1. transition structure for formation of B(CH2CH3)3 and Zn(C2H5)(CH3) via gas-phase ligand exchange of B(CH2CH3)2(CH3) with Zn(C2H5)2, step 2 of 2 on the singlet surface: ωB97X-D3(BJ) interatomic distance R(B-C) for the bond cleaved during the reaction 2.17 Å, Mayer bond order (MBO) of the B–C bond cleaved during the reaction 0.36, interatomic distance R(Zn-C) for the bond cleaved during the reaction 2.55 Å, Mayer bond order (MBO) of the Zn–C bond cleaved during the reaction 0.08, r(B–C) for the bond made in the reaction 1.63 Å, bond order (Mayer) of the B–C bond formed on going from reactants to products 1.08
2. protolytic elimination of CH4 from B(CH3)2(OH) + H2O to form B(CH3)(OH)2 in the gas phase: ωB97X-D3(BJ) bond length r(B–C) (reactant 1, reacting bond) 1.58 Å, Mayer bond order in reactant 1 of the B–C bond involved in the reaction 1.18, Hirshfeld charge q_B in reactant 1 0.23 e, internuclear distance of the reacting H–O bond in the second reactant 0.96 Å, Mayer bond order in reactant 2 of the H–O bond involved in the reaction 1.00